Computed values

rutile tin dioxide (P42/mnm), pair made of an aluminum atom occupying a tin lattice site and a gallium atom occupying a tin lattice site, charge -1, spin 1/2, about Cs symmetry, nucleus: Sn with 6 O at 2.04 to 2.19 Å, 2.19 Å from the atom with the most spin
functional: DD-PBE0 on HSE06 geometries
remark: the isotropic part lacks core polarization
¹¹⁹Sn isotropic hyperfine parameter: 145 MHz
¹¹⁹Sn dipolar hyperfine coupling T (A∥ = a_iso + 2T): 7.75 MHz